Computed values

Crystal	Space group	System	Functional	Remark	Result	lab value
Ga3Al4P6As	R3m	neutral Al vacancy (site 4 of 4), 42-atom cell, from the pure elements	HSE06	doubtful: it includes the strain energy of another functional's geometry	formation enthalpy 5.7 eV	-
Ti7PtC5	Cm	distant dopant pair	r2SCAN+SOC	-	N(E) within ~0.4 eV of E_F 0.520 states/eV per atom	-
Pd3PtS8	C2/m	-	r2SCAN	-	calculated band gap 0.0 eV	-
Pd3Zn2Al2(10-11) surface	R-3m	film 10.8 angstroms in thickness	MACE-MPA-0 (machine-learned potential)	-	surface energy per unit area 1.3 J/m²	-
Hf5GaSb3	P63/mcm	substitutional tin on the antimony site, 1 in every 12 substituted	r2SCAN	-	N(E) within ~0.4 eV of E_F 0.375 states/eV per atom	-
Cu2Ag4ZnO8	I4/mmm	-	MACE-MPA-0 (machine-learned potential)	-	B_0 98 GPa	-
Ni3Sn7	Im-3m	-	r2SCAN+rVV10	doubtful	N(E) within ~0.4 eV of E_F 0.483 states/eV per atom	-
Hf3SSe3Te2	P3m1	substitutional antimony on the sulfur site, 1 in every 4 substituted	rVV10	-	N(E) within ~0.4 eV of E_F 0.244 states/eV per atom	-
BaPtNiAl5	Imm2	(100) surface, 10.3 Å film	r2SCAN+rVV10	-	vacuum work function 3.9 eV	-
NbNi2Al(110) surface	P4/mmm	film 13.7 angstroms in thickness	PBEsol	-	vacuum work function 4.5 eV	-
Ga4AlP2Sb3	Cm	substitutional selenium on the phosphorus site (next to 1 Al and 3 Ga), 1 in every 6 substituted	r2SCAN	-	energy of substitution 0.1 eV	-
TaWMo2(110) surface	P4/mmm	film 4.5 angstroms in thickness	HSE06	-	N(E) within ~0.2 eV of E_F 0.857 states/eV per atom	-
β-lead(II) oxide	-	substitutional palladium on the lead site, 1 in every 16 substituted	LDA	-	calculated largest gap near E_F 1.146 eV; calculated energy of the lowest unoccupied state relative to the highest occupied state 1.146 eV	undoped PbO (β-PbO massicot, orthorhombic, Pbcm): band gap 2.7 eV
InGa14Al9N15P9	P31m	-	r2SCAN+SOC	-	N(E) within ~0.4 eV of E_F 0.055 states/eV per atom	-
CsMg3CdAs3	Pmm2	neutral Mg-on-Cd antisite, 32-atom cell, from the pure elements	r2SCAN	-	formation enthalpy -0.9 eV	-
Mg4N2HF	Imma	-	LC-ωPBE	-	onset energy of strong light absorption (abs. coeff. 10/μm) 8.965 eV; reflectance R at λ = 589 nm 6.169 %; n(589 nm) 1.661; extinction coefficient κ (λ = 589 nm) 0.000; n(193 nm) 1.807; extinction coefficient κ (λ = 193 nm) 0.000	-